First-principles data

| Formula | Case | Functional | Remark | Initial-state contribution to the O 1s binding energy shift from the average over O atoms in the defect-free film [eV] | O 1s binding energy shift in the initial-state approximation, relative to the same atom without the defect [eV] |
|---|---|---|---|---|---|
| InGaZnO<sub>4</sub> (amorphous, low density, 4.75 g/cm³) | O atom (bonded to 1 In, 1 Ga and 1 Zn; 3.99 Å from the defect) at interstitial H (charge -1; as a hydroxyl; nearest metals Ga at 2.4 Å, Ga at 2.5 Å, Zn at 2.5 Å, Zn at 3.2 Å and In at 3.4 Å) | DFT-r2SCAN | not checked against measurements; a learned potential made the glass; metals trap two of the electrons, and in HSE06 such forms are almost never as stable as charge +1; includes a lasting rearrangement of the glass; without the cell's charged background, about 0.2 eV higher per unit of positive charge; with the core hole its sign may differ | 0.52 | 0.10 |